Computed values

r²SCAN predicts that Ga substituting for Be in wurtzite BeO (q = -1) has a displacement of Ga from the lattice site of 0.13 Å.